Computed values

orthorhombic VCa3N3 (space group Cmcm), titanium substituting for vanadium (Ti_{V}), 1 in every 4 substituted by hybrid DFT (HSE06) => theoretical widest gap in the density of states around EF 1.187 eV, theoretical occupied-unoccupied gap 1.187 eV, total spin magnetic moment of the cell 1 Bohr magnetons, largest local spin magnetic moment μ_spin 0.353 Bohr magnetons
tetragonal AuMg2BaSi (space group I4mm) by PET-OMat-S (machine-learned potential) => lowest zone-centre optic mode frequency (negative when imaginary) 79.46 cm^-1
(1 0 0)-oriented orthorhombic lanthanum titanium trioxide surface, d_slab = 8.4 Å by PBEsol+DMFT => largest persistent d-electron local moment in the paramagnet 0.426 Bohr magnetons, largest instantaneous d-electron local moment 1.331 Bohr magnetons, mass enhancement m*/m 1.575
(0 0 1)-oriented orthorhombic PtNbGe surface (space group Pnma), d_slab = 15.0 Å by DFT-PBEsol => DOS within ~0.2 eV of EF 0.626 states/eV per atom
MgSn3O4 (space group C2/m), sheet, 2 layers by rVV10 => me* 1.45 m_e
(0 1 0)-oriented monoclinic PtSeTe surface (space group P21/m), d_slab = 3.9 Å by mBEEF => E_vac − EF 4.50 eV
(11-20)-oriented rhombohedral TaZr3C2N2 surface (space group R-3m), d_slab = 4.8 Å by r2SCAN+SOC => DOS within ~0.2 eV of EF 0.428 states/eV per atom
(1 0 0)-oriented tetragonal Pd7LaAs2 surface (space group I4/mmm), d_slab = 4.1 Å by hybrid DFT (HSE06) => theoretical Eg 0.00 eV
(10-10)-oriented trigonal Al2Ga3InN6 surface (space group P31m), d_slab = 4.8 Å by N12-SX => VBM depth below vacuum 6.20 eV
α-phosphorus(V) nitride (space group C2/c), arsenic substituting for phosphorus (As_{P}) (site 2 of 2), doped with 16.7% arsenic by DD-RSH-CAM => theoretical widest gap in the density of states around EF 6.555 eV, theoretical occupied-unoccupied gap 6.555 eV [measured: P3N5 (amorphous): optical gap 5.1 eV (film, approximate value)]
rhombohedral GaSF (space group R3m), two-dimensional crystal, 2L by HSE06+D3(BJ) => theoretical Eg (direct) 1.228 eV
(1 0 0)-oriented orthorhombic CsHO surface (space group Pnma), d_slab = 8.8 Å by WC (remark: doubtful: it includes the strain energy of another functional's geometry) => surface energy γ 0.25 J m⁻²